Calculated properties

## near-interface V_O, amorphous HfO2 on 1L WSe2, 2.0 Å from interface 1 in a-HfO2, coordinated by 3 Hf
HSE06+D3(BJ) results
remark: one site in one model
net spin magnetic moment in charge state +1: 1 Bohr magnetons
minimum Hf–Hf distance across the vacancy (q = +1): 3.25 Å
maximum on-site spin moment from Hirshfeld partitioning, on Hf, charge state +1: 0.35 Bohr magnetons

## an O vacancy with 2 N in place of 2 O beside it near the interface of orthorhombic HfO2(100) on amorphous SiO2, 0.7 Å into the orthorhombic HfO2 from interface 1
HSE06 results
remark: one site in one model; the defect moves or rebonds away from this site
net spin magnetic moment in charge state -2: 0.00 Bohr magnetons

## a Ge vacancy near the interface of SiO2 on Si0.75Ge0.25(110) strained to Si, 2.9 Å into the Si0.75Ge0.25 from interface 1, at a site bonded to 1 Ge + 3 Si
HSE06 results
remark: one site in one model
net spin magnetic moment in charge state -1: 1 Bohr magnetons
smallest Si-Ge spacing across the vacancy for defect charge -1: 2.73 Å
maximum on-site spin moment from Hirshfeld partitioning, on Si, charge state -1: 0.23 Bohr magnetons

## a C vacancy near the interface of nitrided SiO2 on the polar faces of 4H-SiC, 5.8 Å into the 4H-SiC from interface 2, the C face, (000-1), of 4H-SiC against nitrided SiO2, at a site bonded to 4 Si
HSE06 results
remark: one site in one model
net spin magnetic moment in charge state +2: 0.00 Bohr magnetons
minimum Si–Si distance across the vacancy (q = +2): 3.20 Å

## In-site P near the Al2O3/InP(001) interface with indium-terminated InP, interface 1, upper (001) surface of InP, cation-terminated, adjoining Al2O3: site 3.0 Å within InP, bonded to 4 P
HSE06 results
remark: one site in one model
net spin magnetic moment in charge state +1: 1 Bohr magnetons
shortest bond length of the P atom, to P, charge state +1: 2.266 Å
IAO charge on the phosphorus atom (q = +1): 0.28 e
maximum on-site spin moment from Hirshfeld partitioning, on P, charge state +1: 0.32 Bohr magnetons

## an O vacancy near the interface of amorphous Al2O3 on SnO(001), 3.8 Å into the amorphous Al2O3 from interface 2, at a site bonded to 3 Al
HSE06+D3(BJ) results
remark: one site in one model
net spin magnetic moment in charge state 0: 0.00 Bohr magnetons
minimum Al–Al distance across the vacancy (q = 0): 2.75 Å

## Se_N substitutional at a three-Ga-backed N dangling-bond site near a SiO2/polar-face GaN interface, 1.1 Å inside GaN from interface 2, SiO2/GaN on the (000-1) N face
HSE06 results
remark: one site in one model
net spin magnetic moment in charge state +1: 1 Bohr magnetons
length of the shortest bond formed by the Se atom, with Ga, charge state +1: 2.362 Å
IAO charge on the selenium atom (q = +1): 0.23 e
maximum on-site spin moment from Hirshfeld partitioning, on Se, charge state +1: 0.38 Bohr magnetons

## one F atom on free-standing monolayer h-BN with a single B vacancy whose 3 rim atoms are replaced by O, where it lands
RPBE-D3(0) on r²SCAN+rVV10 geometries results
total spin magnetic moment: 1 Bohr magnetons

## one O2 molecule on free-standing monolayer h-BN with a 13-atom hole (the three rings about one B) whose 9 rim atoms each carry one H, bound by physisorption
RPBE-D3(0) on r²SCAN+rVV10 geometries results
total spin magnetic moment: 2 Bohr magnetons

## As on Al's site near the interface of Al2O3 on cation-terminated In0.5Ga0.5As(001), 2.1 Å into the amorphous Al2O3 from interface 1, the upper cation-terminated (001) face of In0.5Ga0.5As against Al2O3, at a site bonded to 6 O
HSE06 results
remark: one site in one model
net spin magnetic moment in charge state 0: 0.00 Bohr magnetons
length of the shortest bond formed by the As atom, with O, charge state 0: 1.820 Å
IAO charge on the arsenic atom (q = 0): 1.34 e

## interstitial B near the interface of amorphous Al2O3 on amorphous InGaZn4O7, 1.2 Å into the amorphous InGaZn4O7 from interface 1, bonded to 3 O at charge +3, bonded to 3 O at charge +1
HSE06 results
remark: one site in one model
net spin magnetic moment in charge state +1: 0.00 Bohr magnetons
length of the shortest bond formed by the B atom, with O, charge state +1: 1.354 Å
IAO charge on the boron atom (q = +1): 0.53 e

## C on Si's site near the interface of SiO2 on Si(001) (model 3), 1.4 Å from interface 2 in a-SiO2, coordinated by 4 O
HSE06 results
remark: one site in one model
net spin magnetic moment in charge state 0: 0.00 Bohr magnetons
length of the shortest bond formed by the C atom, with O, charge state 0: 1.380 Å
IAO charge on the carbon atom (q = 0): 0.81 e

## interstitial H close to the interface of HfO2 on the In-terminated (001) surface of InP, 6.2 Å into the InP from interface 2, the lower cation-terminated (001) face of InP against HfO2, bonded to 1 P at charge +1, bonded to 1 In at charge -1
HSE06 results
remark: one site in one model
net spin magnetic moment in charge state 0: 1 Bohr magnetons
length of the shortest bond formed by the H atom, with P, charge state 0: 1.452 Å
IAO charge on the hydrogen atom (q = 0): -0.01 e
maximum on-site spin moment from Hirshfeld partitioning, on In, charge state 0: 0.32 Bohr magnetons

## isolated S atom on suspended monolayer h-BN with one B monovacancy, at the TS for diffusion through the layer
rev-vdW-DF2 on r²SCAN+rVV10 geometries results
total spin magnetic moment: 1 Bohr magnetons

## N interstitial near the SiO2/Si3N4 interface, 1.2 Å from interface 1 in a-SiO2, bonded to 1 N for q = +3 and to 3 Si for q = -3
HSE06 results
remark: one site in one model; the defect moves or rebonds away from this site
net spin magnetic moment in charge state 0: 1 Bohr magnetons
length of the shortest bond formed by the N atom, with Si, charge state 0: 1.714 Å
IAO charge on the nitrogen atom (q = 0): -1.15 e
maximum on-site spin moment from Hirshfeld partitioning, on N, charge state 0: 0.48 Bohr magnetons

## Si replacing Hf near the interface of an amorphous HfO2 layer on amorphous In3GaZn2O8, 0.2 Å from interface 1 in a-In3GaZn2O8, coordinated by 6 O
HSE06 results
remark: one site in one model
net spin magnetic moment in charge state 0: 0.00 Bohr magnetons
length of the shortest bond formed by the Si atom, with O, charge state 0: 1.635 Å
IAO charge on the silicon atom (q = 0): 1.63 e